First-principles data

| Formula | Symmetry | Method | Result |
|---|---|---|---|
| Ba2Co12Si7 | P-6 | r2SCAN | nearest neighbours (Co–Si) 2.17 Å; nearest neighbours (Ba–Co) 3.05 Å |
| YSc3Pt4 | P4/mmm | r2SCAN | electrons per atom (filled shells, Y 4d) 2.2; band centre from the Fermi level (filled shells, Y 4d) -3.33 eV; electrons per atom (filled shells, Sc 3d) 1.8; band centre from the Fermi level (filled shells, Sc 3d) -2.99 eV; electrons per atom (filled shells, Pt 5d) 9.0; band centre from the Fermi level (filled shells, Pt 5d) -3.73 eV |
| Ba2SnSbP | P21/m | r²SCAN+rVV10 | nearest neighbours (Sn–P) 2.53 Å; nearest neighbours (Sn–Sb) 2.92 Å; nearest neighbours (Ba–P) 3.03 Å |
| Y2Ni7 | P63/mmc | r2SCAN | states at the Fermi level 0.82 per eV per atom |
| Pa2NiSi3 | Pmm2 | r2SCAN | reflectance (450 nm) 47 %; reflectance (550 nm) 49 %; reflectance (633 nm) 52 %; reflectance (650 nm) 52 % |
| Tl3U2TiSe6 | C2/m | r²SCAN+rVV10 | net moment 0.6 μB/atom |
| Sc2Mn4Al3C3 | C2/c | r2SCAN | elastic constant (C11) 254 GPa; elastic constant (C12) 36.7 GPa; elastic constant (C13) 44.5 GPa; elastic constant (C22) 274 GPa; elastic constant (C23) 47.0 GPa; elastic constant (C33) 250 GPa |
| La2ScSi2 | P4/mbm | r2SCAN | bulk modulus 71 GPa |
| Ca2PdSn2 | P4/mbm | r2SCAN | mean Bader basin volume (Ca) 15.3 Å³; mean Bader basin volume (Pd) 29.7 Å³; mean Bader basin volume (Sn) 33.6 Å³ |
| CsHBr2 | I4/mcm | r²SCAN+rVV10 | energy of formation -1.2 eV/atom |
| YCoNi | P-6m2 | r2SCAN | mean Bader basin volume (Y) 15.1 Å³; mean Bader basin volume (Co) 18.2 Å³; mean Bader basin volume (Ni) 18.2 Å³ |
| C16H16ClNO2S2 | Pc | r²SCAN+rVV10 | hole mass (along b) 11 m_e; hole mass (along a) 27 m_e; hole mass (normal to the ab plane) 38 m_e |
| CuC10N2H6Br6 | P-1 | r²SCAN+rVV10 | mean Bader basin volume (Cu) 12.3 Å³; mean Bader basin volume (C) 9.9 Å³; mean Bader basin volume (N) 11.8 Å³; mean Bader basin volume (H) 6.2 Å³; mean Bader basin volume (Br) 35.9 Å³ |
| Li2AgLaBr6 | R3 | r²SCAN+rVV10 shifted to the HSE06 gap | onset of direct absorption at 1 per μm 4.80 eV; theoretical onset above band gap 0.24 eV; onset of direct absorption at 10 per μm 4.93 eV; direct absorption at 589 nm 0.00 per μm; efficiency of an ideal solar cell 0.5 μm thick by direct absorption 0.0 % |
| Sr2Rh3CuZn4 | P-4m2 | r2SCAN | volume 19 Å³/atom |
| La2Zn2In | P4/mbm | r2SCAN | volume 26 Å³/atom |
| Ca2Ni2Zn | Immm | r2SCAN | nearest neighbours (Ni–Zn) 2.46 Å; nearest neighbours (Ca–Ni) 2.97 Å |
| C6H20CuN4O6 | P-1 | r²SCAN+rVV10 shifted to the HSE06 gap | refractive index at 589 nm (at 20° from a) 1.52; refractive index at 589 nm (at 43° from c) 1.57; refractive index at 589 nm (at 34° from b) 1.63 |
| LaMgMnSnO6 | Pc | r²SCAN+U | elastic constant (C11) 272 GPa; elastic constant (C12) 129 GPa; elastic constant (C13) 106 GPa; elastic constant (C22) 280 GPa; elastic constant (C23) 93.2 GPa; elastic constant (C33) 167 GPa |
| Mg2Rh4AlSn | P4/mmm | r2SCAN | volume 15 Å³/atom |
| PbMgF4 | Cmc21 | r²SCAN + SOC | valence spin splitting 1 meV; conduction spin splitting 0.00 meV |
| Ca2Pd6SiP | Pmmn | r2SCAN | resistivity times mean free path along worst axis 32.0 ×10⁻¹⁶ Ω m² |
| KN3O4 | P21/c | r2SCAN | hole mass (at 5° from a) 8.8 m_e; hole mass (along b) 47 m_e |
| Rh2TaAl | P4/mmm | r2SCAN | states at Fermi level with spin-orbit coupling 0.46 per eV per atom; cohesive energy with spin-orbit coupling 6.27 eV/atom |